First-principles data

crystal	system	method	remark	activation enthalpy ΔH‡ at 298 K for the singlet pathway from isolated reactants [kJ mol⁻¹]
gas-phase CH3CH2I oxidative addition at the iridium center of [Ir(acac)(CO)] affording [Ir(C2H5)(acac)I(CO)]	acac: acetylacetonate	ωB97M-V//ωB97X-D3(BJ)	this method missed its lab check on activation energies; backside and radical paths weren't searched	-51.0
protolytic elimination of HF from ZrF4 + CH3OH to form Zr(CH3O)F3 in the gas phase	-	CCSD(T)//ωB97X-D3(BJ)	the same calculation in ωB97M-V missed its lab check on activation energies; the saddle lies below the separated products; its basis overbinds saddles with such heavy atoms, so the barrier is probably too low	-11.0
gas-phase protolysis Ni(CH2CHCH2)Cp + HI → NiCpI + CH3CHCH2	-	PW6B95-D3(BJ)//ωB97X-D3(BJ)	the same calculation in ωB97M-V missed its lab check on activation energies	46.3
protolytic elimination of C2H6 from Zn(C2H5)2 + HCOOH to form Zn(C2H5)(HCOO) in the gas phase	-	r²SCAN-D4//ωB97X-D3(BJ)	the same calculation in ωB97M-V missed its lab check on activation energies	-20.9